Simulation summary

3C-silicon carbide (F$\bar{4}$3m, No. 216), substitutional oxygen impurity at the carbon site (O$_{\mathrm{C}}$), net spin 0 μB at charge +2 and 1 μB at charge +1; DD-r2SCAN (remark: such values missed their lab check); 0 K emission peak width (FWHM) for capture of a CBM electron by the +2 charge state: 0.27 eV; FWHM at 0 K of the luminescence from hole capture by a centre of charge +1: 0.27 eV
wurtzite gallium(III) nitride (P6$_3$mc, No. 186), beryllium–fluorine defect pair (Be$_{\mathrm{Ga}}$–F$_{\mathrm{N}}$), net spin 1 μB at charge 0 and 0 μB at charge -1; DD-r2SCAN (remark: one charge is never the lowest (negative U); such values missed their lab check); FWHM at 0 K of the luminescence from hole capture by a centre of charge -1: 0.47 eV
cubic yttria (Ia$\bar{3}$, No. 206), substitutional silicon impurity at the yttrium site (Si$_{\mathrm{Y}}$), on the Y site with 6 O neighbours at a mean 2.28 Å, net spin 0 μB at charge +1 and 1 μB at charge 0; HISS (remark: one charge is never the lowest (negative U); the host also self-traps holes; such values missed their lab check); FWHM at 0 K of the luminescence from hole capture by a centre of charge 0: 0.55 eV
InGaZnO$_4$ (IGZO) (P2/m, No. 10), nitrogen–zinc defect pair (N$_{\mathrm{O}}$–Zn$_{\mathrm{Ga}}$), with its cations ordered, on the O site with 2 Ga + 2 Zn neighbours at a mean 1.99 Å, net spin 2 μB at charge +2 and 1 μB at charge +1, in a metastable form at charge +1; HISS (remark: one charge is never the lowest (negative U); such values missed their lab check); FWHM at 0 K of the luminescence from hole capture by a centre of charge +1: 0.53 eV
hexagonal La2O3 (P-3m1), C on O's site, net spin 1 μB at charge +1 and 2 μB at charge 0, in a metastable form at charge +1; r2SCAN (remark: one charge is never the lowest (negative U); a lower electronic state was found; the host also self-traps holes; such values missed their lab check); FWHM at 0 K of the luminescence from hole capture by a centre of charge 0: 0.39 eV
rhombohedral LaAlO3 (R-3c), Bi on Al's site, net spin 0 μB at charge +2 and 1 μB at charge +1; r2SCAN (remark: one charge is never the lowest (negative U); such values missed their lab check); FWHM at 0 K of the luminescence from hole capture by a centre of charge +1: 0.60 eV
alpha-aluminum oxide (R$\bar{3}$c, No. 167), substitutional tungsten impurity at the aluminum site (W$_{\mathrm{Al}}$), net spin 2 μB at charge +1 and 3 μB at charge 0; DD-r2SCAN (remark: a lower state was found; such values missed their lab check); 0 K emission peak width (FWHM) for capture of a CBM electron by the +1 charge state: 0.78 eV; FWHM at 0 K of the luminescence from hole capture by a centre of charge 0: 0.77 eV
monoclinic gallium(III) oxide, substitutional cadmium impurity at the gallium site (Cd$_{\mathrm{Ga}}$), on the Ga site with 6 O neighbours at a mean 2.00 Å, net spin 1 μB at charge 0 and 0 μB at charge -1; HISS (remark: such values missed their lab check); 0 K emission peak width (FWHM) for capture of a CBM electron by the 0 charge state: 0.58 eV